DFT results

K4Na2PBi (P-6m2) was studied in PBEsol, where its single-crystal elastic constant C44 equals 8.35 GPa, its ν (Hill average) equals 0.255, its v_L (polycrystal) equals 3.237 km/s, its transverse sound velocity v_t of the polycrystalline aggregate equals 1.856 km/s and its Debye temperature from elastic constants equals 189.1 K.
Within HSEsol, FrK4Br5 (Immm) is found to have a computed lowest direct bandgap of 5.102 eV.
Ca3EuSn8 (P-3m1) was studied in PBEsol+SOC, where its D(E) averaged from about 0.4 eV below to about 0.4 eV above E_F equals 0.494 states/eV per atom, its maximum local spin moment equals 6.580 μ_B, its largest absolute orbital contribution to an atom's magnetic moment equals 0.213 μ_B and its mixing enthalpy with respect to P-3m1 CaSn2 and P-3m1 EuSn2 equals 3.089 meV atom⁻¹.
Pd5Ag3 (Cmmm) (+0.8% uniaxial strain along [010]) was studied in WC, where its D(E) averaged from about 0.2 eV below to about 0.2 eV above E_F equals 0.838 states/eV per atom.